Calculated properties

## Hg$_2$Zn$_2$S$_3$Te (Cm, no. 8)
DFT (LDA) results
calculated E$_g$: 0.00 eV

## RhSn$_2$ (Cmce, no. 64), under biaxial strain of -1% in the (010) plane
HSE12 results
density of states within about 0.4 eV of the Fermi energy: 0.261 states/eV per atom
E$_{strain}$: 2.978 meV/atom
mean in-plane normal stress in the tension-positive convention: -2.291 GPa

## Cs$_2$KCoC$_6$N$_6$ (Fm$\bar{3}$m, no. 225)
DFT-r2SCAN results
remark: doubtful: two programs disagree under PBEsol
electron effective mass: 5.56 m0

## W5Ir (Cmmm)
DFT-PBEsol results
cell volume per atom: 15.5 Å³ per atom

## Pd$_2$Au$_3$In$_3$ (P$\bar{6}$2m, no. 189)
DFT-r2SCAN results
unit-cell parameter a: 7.245 Å
c: 3.252 Å
density: 12.90 g/cm3
mean NN distance: 2.786 Å

## SiSe$_2$ (C222$_1$, no. 20)
DFT-PBEsol results
harmonic mean of the directional hole effective masses: 1.921 m0

## C$_6$H$_2$B$_2$Cl$_2$O$_4$ (P$\bar{1}$, no. 2), P = 4 GPa
rVV10 results
lowest zone-center optical phonon frequency (negative if imaginary): 98.29 cm-1

## C$_{16}$H$_4$F$_6$P$_2$Te$_2$ (P$\bar{1}$, no. 2)
mTASK results
calculated direct band gap: 1.568 eV

## CsK$_3$S$_2$ (Ibam, no. 72)
vdW-DF-C09 results
remark: doubtful: it includes the strain energy of another functional's geometry
formation energy per atom: -1.32 eV atom⁻¹

## SrSn3Ti4O12 (Amm2)
MACE-MPA-0+D3(BJ) (machine-learned potential) results
formation energy per atom: -2.73 eV atom⁻¹

## wurtzite MnTe (P6$_3$mc, no. 186), under biaxial strain of -1% in the (10$\bar{1}$0) plane
LAK results
remark: not the ground state
magnetic moment: 2.50 μ_B/atom

## SbNS$_2$F$_6$ (C2/m, no. 12), P = 2 GPa
B3LYP results
calculated E$_g$: 3.85 eV

## B2 PuTe
DFT-PBEsol results
C$_{12}$: 45.58 GPa
C$_{44}$: 42.55 GPa
maximum atom-resolved spin moment: 5.552 μ_B
Poisson's ratio (Hill): 0.259
longitudinal sound speed in the polycrystalline material: 3.219 km s⁻¹
aggregate shear-wave velocity V$_S$: 1.835 km s⁻¹

## Heusler FeCo$_2$Ge
mBEEF results
density of states within about 0.2 eV of the Fermi energy: 0.171 states/eV per atom
mean Fermi speed: 8.893 10⁵ m/s
degree of spin polarisation around E$_F$: 76.70 %
maximum atom-resolved spin moment: 3.083 μ_B

## ScRh5Sb (P4/mmm)
PBEsol+SOC results
formation energy per atom: -0.35 eV atom⁻¹

## MgZrSi$_2$O$_7$ (C2, no. 5)
DFT-HSE06 results
electron effective mass: 1.20 m0

## IrRu$_8$ (I4/mmm, no. 139), lattice fixed to that of IrCu$_8$
DFT-r2SCAN results
mean NN distance: 2.535 Å
⟨d$_{NN}$⟩ (Ru site, 12-fold coordination): 2.559 Å

## CaRuCuSi$_2$ (I$\bar{4}$m2, no. 119)
DFT-PBEsol results
cell volume per atom: 16.0 Å³ per atom

## VCrIr$_6$ (P4/mmm, no. 123)
DFT-HSE06 results
magnetic moment: 0.21 μ_B/atom

## NaCu$_3$S$_2$ (R$\bar{3}$m, no. 166)
TASK results
calculated direct band gap: 0.803 eV

## AgCl$_4$ (C2/m, no. 12)
PBEsol+D3 results
remark: doubtful
density of states within about 0.2 eV of the Fermi energy: 0.594 states/eV per atom

## Rb$_2$NbVS$_4$ (P$\bar{6}$m2, no. 187)
SevenNet-0 (machine-learned potential) results
remark: without LO-TO splitting
highest Γ-point phonon frequency: 387 cm-1

## Fe$_6$CSi$_2$ (P$\bar{6}$2m, no. 189), ferromagnetic configuration
PBEsol+SOC results
density of states within about 0.2 eV of the Fermi energy: 0.788 states/eV per atom
maximum atom-resolved spin moment: 2.121 μ_B
largest magnitude of the atomic orbital moment μ$_L$: 0.055 μ_B

## Mn$_3$Co$_3$Ni$_2$ (Immm, no. 71)
DFT-r2SCAN results
density of states within about 0.2 eV of the Fermi energy: 1.048 states/eV per atom
degree of spin polarisation around E$_F$: 9.18 %
maximum atom-resolved spin moment: 3.161 μ_B